crystal & theory & nearest-neighbour distance from adsorbate Ni to surface Ni [angstrom] & nearest surface Ni distance from adsorbate C [angstrom] & nearest surface Ni distance from adsorbate Cl [angstrom] & internal Ni-C bond length of the adsorbate [angstrom] & internal Ni-H bond length of the adsorbate [angstrom] & longest intra-adsorbate C-H bond length [angstrom] \\
\hline
adsorbed Ni(CH$_{3}$)Cl on Ni(111) & rev-vdW-DF2 & 2.32 & 2.07 & 2.25 & 1.98 & 1.80 & 1.15 \\